Computed values

Task: estimate the r2SCAN result for the cadmium beryllium telluride CdBeTe₂ in #122.
Answer: formation energy -0.49 eV atom⁻¹

Task: estimate the PBE result for the potassium beryllium hydride K₃Be₂H₇ in #5.
Answer: atomic volume 14.8 Å3/atom

Task: estimate the r2SCAN result for the molybdenum sulfide Mo₃S₄ in #2.
Answer: net magnetization 0.08 μ_B/atom

Q: What does PBE give for Th₃Pd₃Bi₄ intermetallic in #220?
A: The density is 11.88 g cm⁻³, the E_hull (compound itself excluded from the hull) is -117 meV per atom and the E_coh is 4.84 eV atom⁻¹.

Q: What does r2SCAN give for hydrophilite (CaCl₂)?
A: The net magnetization is 0.00 μ_B/atom.

Task: estimate the r2SCAN result for the potassium lithium copper oxide K₂LiCuO₂ in #69.
Answer: formation energy -1.31 eV atom⁻¹

Task: estimate the r2SCAN result for TiNbV intermetallic in #129.
Answer: formation energy 0.04 eV atom⁻¹

Task: estimate the r2SCAN result for the cesium iridium oxide CsIrO₄ in #15.
Answer: density 5.11 g cm⁻³ and E_coh 4.18 eV atom⁻¹

Q: What does r2SCAN give for CuFeF6 in P21/c?
A: The atomic volume is 12.3 Å3/atom.

Q: What does HSEsol give for the sodium magnesium arsenide NaMgAs in #129?
A: The calculated Eg^dir is 1.78 eV, the density is 3.00 g cm⁻³ and the E_hull (compound itself excluded from the hull) is -97 meV per atom.

Task: estimate the HSE06+D3 result for AlSiTe₃ in #148.
Answer: formation energy -0.34 eV atom⁻¹

Q: What does r2SCAN give for the cesium silver vanadium oxide Cs₂AgV₂O₇ in #44?
A: The density is 3.23 g cm⁻³ and the E_coh is 4.88 eV atom⁻¹.